Mo₂Re₂S₅Te₃ (space group Pm), V_Re[0] center (4-fold site), 48-atom simulation cell
functional: HISS
density of states within about 0.4 eV of the Fermi level: 0.255 states/eV per atom

nickel tantalum selenide NiTa₂Se₆ (space group C2/m)
functional: r²SCAN+D3(BJ)
calculated band gap: 0.00 eV

TaNbGe4 (space group C2/m), (100) surface, 8.5 Å film
functional: DFT-PBEsol
density of states within about 0.2 eV of the Fermi level: 0.443 states/eV per atom

intermetallic Pt₈In (100) (space group I4/mmm), 8.4 Å thick film
functional: DFT-PBEsol
surface energy: 2.31 J/m²

La2FeSnO6 (space group R-3), neutral Fe-on-La antisite, 40-atom cell
functional: DFT-r2SCAN
remark: not the ground state
mean outward shift of the defect site's first shell of neighbours: -0.364 Å
largest shift of a host atom: 0.385 Å

Pb₈SSe₇ (space group Pmmm), S_Se[0] center (site 2 of 4), 32-atom simulation cell
functional: AM05
calculated widest gap near the Fermi level: 0.351 eV
calculated gap between filled and empty levels: 0.351 eV

tungsten ruthenium germanide WRu₃Ge₄ (space group R3), Ge_Ru[0] center, 32-atom supercell, referenced to the pure elements
functional: DFT-r2SCAN
formation energy: 2.30 eV

Pb₃SeTe₂ (110) (space group P4/nmm), 9.6 Å thick film
functional: DFT-PBEsol
remark: doubtful: the k-mesh, or the interpolation on it, may be too coarse
surface energy: 0.18 J/m²

intermetallic Ni₂CuSn₄ (space group R3̄m)
functional: DFT-PBEsol
volume: 18.4 Å³ per atom

zirconium lead oxide Zr₃PbO₈ (space group I4̄2m), V_Zr[0] center (8-fold site), 24-atom simulation cell
functional: DFT-HSE06
mean outward shift of the defect site's first shell of neighbours: 0.176 Å
largest shift of a host atom: 0.376 Å

B₅N₄P (space group Imm2)
functional: PET-OMat-S (machine-learned potential)
volume: 7.0 Å³ per atom

Cu₂CdGeS₃Se (010) (space group Cm), 3.9 Å thick film
functional: DFT-HSE06
calculated band gap: 2.83 eV